Simulation summary

formula, symmetry, system, method, remark, result
normal spinel Al₂MgO₄, -, "biaxial ε∥ = -1.6%, (111) plane", MS-B86bl, -, "energy relative to the unstrained cell 7.113 meV/atom; mean in-plane stress, positive in tension -7.216 GPa"
CsF₆GaSn, "P1, no. 1", [001] axis strained uniaxially by -3.6%, CAM-B3LYP, doubtful: this method may have relaxed the cell to another structure than the given one, calculated smallest direct gap 9.174 eV